Calculated properties

## Ruddlesden-Popper Sr₂ZrO₄ (I4/mmm)
HSE06@PBE results
calculated Eg^dir: 5.317 eV

## 3C-silicon carbide
PBEsol results
heat of formation: -0.27 eV atom⁻¹
lab value: formation enthalpy -65.3 kJ/mol (β, cubic, 298 K)

## CdSnSiGeO₇ (P1), uniaxial strain ε = -2.4% along [010]
PBEsol results
calculated band-gap energy: 2.33 eV

## NbWSe₄ (Cmmm)
PET-OMAD-S (machine-learned potential) results
remark: without LO-TO splitting
highest-frequency Γ mode without LO–TO splitting: 283 cm⁻¹

## MgZnMn₃O₈ (P6₃mc)
r2SCAN results
maximum local spin moment: 2.910 μ_B

## TiSnS₄ (P3̄m1), (0001) plane strained biaxially by +2.4%
TPSS results
calculated Eg^dir: 0.371 eV

## BaPSe₃ (P2₁/c)
PBE results
remark: doubtful
harmonic mean of the directional hole effective masses: 1.038 m0

## ZnPbCl6, sheet
HSE06@PBE results
EA: 5.98 eV